Calculations on lead manganese chromium oxide (PbMnCr$_{2}$O$_{8}$) (No. 12) with r2SCAN+U yield a separation of the two highest valence bands in the VBM spin channel of 0.00 eV.
Calculations on NiPaIrO6 (P42nm) with r2SCAN+U yield a separation of the two highest valence bands in the VBM spin channel of 0.00 eV.